amorphous InGaZnO<sub>4</sub> with a low mass density of 5.24 g cm⁻³, Zn atom (bonded to 3 O; 2.57 Å from the defect) at an O vacancy (charge 0; the missing O was bonded to 2 In and 2 Zn; nearest metals In at 1.8 Å, In at 2.2 Å, Zn at 2.5 Å and Zn at 2.6 Å) | r²SCAN (remark: such values missed their lab check; a learned potential made the glass) | zinc-67 quadrupolar coupling C_Q: 46.1 MHz | electric-field-gradient (EFG) asymmetry η: 0.85